crystal & symmetry & system & theory & remark & result \\
\hline
(001)-oriented Ir$_{2}$La$_{5}$ surface & C2/c & 10.9 Å slab & optB88-vdW & - & density of states within about 0.2 eV of the Fermi energy 1.154 states/eV per atom \\
AlCu$_{3}$Ag$_{2}$ & - & (001) thin film, thickness ≈ 13 Å, indices referred to the ordered cell, Pt substituted for the outermost Ag & DFT (r2SCAN) & - & density of states within about 0.2 eV of the Fermi energy 0.343 states/eV per atom \\
(001)-oriented Ni$_{2}$Co surface & Immm & 7.3 Å slab & hybrid DFT (HSE06) & doubtful: the cells may be in different spin or electronic states, so their differences needn't come from the stated change & density of states within about 0.2 eV of the Fermi energy 0.329 states/eV per atom; spin polarization near the Fermi level -26.79 %; highest spin moment of any atom 2.127 Bohr magnetons \\
(110)-oriented CuNb$_{5}$ surface & P4/mmm & 7.0 Å slab & GAM & - & density of states within about 0.2 eV of the Fermi energy 1.277 states/eV per atom \\
(100)-oriented Cu$_{2}$LuSi$_{2}$ surface & I4/mmm & 5.8 Å slab & rev-vdW-DF2 & doubtful & density of states within about 0.2 eV of the Fermi energy 0.491 states/eV per atom \\
(11-20)-oriented Sn$_{2}$CuAu surface & R-3 & 11.0 Å slab & r2SCAN+SOC & - & density of states within about 0.2 eV of the Fermi energy 0.417 states/eV per atom \\
(100)-oriented Ga$_{2}$Au$_{3}$Y surface & C2/m & 15.2 Å slab & DFT-PBEsol & doubtful & density of states within about 0.2 eV of the Fermi energy 0.393 states/eV per atom \\
(100)-oriented Sn$_{2}$Mg$_{2}$Sr surface & P4/nmm & 4.7 Å slab & r2SCAN+rVV10 & doubtful & density of states within about 0.2 eV of the Fermi energy 0.332 states/eV per atom \\
(100)-oriented Y$_{4}$SiSe$_{3}$ surface & I4/mmm & 11.4 Å slab & DFT-PBEsol & - & density of states within about 0.2 eV of the Fermi energy 0.302 states/eV per atom \\
(11-20)-oriented V$_{4}$GeSiN$_{2}$ surface & P-6m2 & 7.3 Å slab & DFT-PBEsol & - & density of states within about 0.2 eV of the Fermi energy 0.881 states/eV per atom \\
(110)-oriented ZnRu$_{4}$Hf$_{5}$ surface & P4/mmm & 9.1 Å slab & hybrid DFT (HSE06) & - & density of states within about 0.2 eV of the Fermi energy 0.547 states/eV per atom \\
Ti4VGe3 & I4/mcm & (100) surface, 9.9 Å film & DFT (r2SCAN) & - & density of states within about 0.2 eV of the Fermi energy 0.639 states/eV per atom; spin polarization near the Fermi level -0.82 %; highest spin moment of any atom 1.127 Bohr magnetons \\